Formula	Space group	Case	Method	Remark	Result	experimental value
monoclinic MnFe<sub>6</sub>(100) slab	C2/m, #12	4.4 Å film	BLYP	-	density of states within about 0.2 eV of the Fermi level 1.287 states/eV per atom; spin polarisation near the Fermi level -21.64 %; largest spin moment on one atom 2.738 μB	-
trigonal In<sub>2</sub>AlSb<sub>2</sub>As(11-20) slab	P3m1, #156	8.9 Å film	DFT-PBEsol	-	surface energy 0.49 J/m2	-
Sc2InAlO6	R3	neutral H interstitial, 40-atom cell, from the pure elements	DFT-PBEsol	-	defect formation energy 2.14 eV	-
orthorhombic TaV(100) slab	Cmmm, #65	9.6 Å film	DFT-PBEsol	-	density of states within about 0.2 eV of the Fermi level 1.105 states/eV per atom	-
SiO2	C2	neutral Si interstitial, 24-atom cell, O-rich	DFT-PBE	doubtful	defect formation energy 11.54 eV	-
monoclinic ordered WSe<sub>1.5</sub>S<sub>0.5</sub>	Cm, #8	-	PBE+D3(BJ)	-	lattice constant a 11.26 Å; lattice constant b 6.501 Å; lattice constant c 7.345 Å; density 9.116 g/cm³; mean distance to the nearest neighbour 2.470 Å; β of the conventional cell 120.4 °	-
trigonal Nb<sub>3</sub>VC<sub>2</sub>(11-20) slab	P3m1, #156	6.2 Å film	DFT-PBE	-	mean distance to the nearest neighbour 2.066 Å; distance between the film's outermost nuclei 4.629 Å; shortest distance between two atoms 1.937 Å	-
CaCdF4	C2/m	-	PBEsol+D3	-	mean electron mass 0.52 m_e	-
tetragonal Li<sub>4</sub>NF	I4<sub>1</sub>/a, #88	neutral F self-interstitial, 24-atom cell, from the pure elements	DFT-r2SCAN	doubtful: it includes the strain energy of another functional's geometry	defect formation energy -3.82 eV	-
SbAs4	C2/m	Bi substituting for Sb, 1 in 6	DFT-PBE	-	density of states within about 0.4 eV of the Fermi level 0.157 states/eV per atom	-
rhombohedral BaTiO<sub>3</sub>	R3m, #160	-	DFT-HSE06	-	theoretical band gap 3.74 eV	BaTiO3 (perovskite, P4mm): band gap 3.22 eV
tetragonal V<sub>2</sub>RuFe	P4/mmm, #123	-	SevenNet-l3i5 (machine-learned potential)	without LO-TO splitting	top optical phonon 290 cm-1	-
trigonal ZrMoCN(11-20) slab	P3m1, #156	4.5 Å film	PET-OMat-S (machine-learned potential)	-	surface energy 2.25 J/m2	-
C40 TaSi<sub>2</sub>(0001) slab	P6<sub>4</sub>22, #181	10.9 Å film	DFT (LDA)	-	density of states within about 0.2 eV of the Fermi level 0.714 states/eV per atom	-
1T-HfSe<sub>2</sub>	P-3m1, #164	Sb substituting for Se, 1 in 18	DFT (LDA)	-	theoretical gap between filled and empty levels 0.000 eV	-
monoclinic LiCrF<sub>4</sub>	P2/m, #10	-	DFT-r2SCAN	-	theoretical band gap 2.80 eV	-